Calculated properties

| formula | space group | method | result |
|---|---|---|---|
| beta-Y2NCl3 | - | r²SCAN | minimum first-shell coordination distance d_min of N 2.235 Å; largest N–ligand distance in the first coordination shell 2.290 Å |
| Pu2SOF2 | P-4m2 | GGA-PBEsol | largest on-site spin moment 4.467 μB |